Calculated properties

Formula, Space group, Theory, Conduction-band effective mass [m_e]
cubic SrI2, Fm-3m, PBE+D3(BJ), 0.53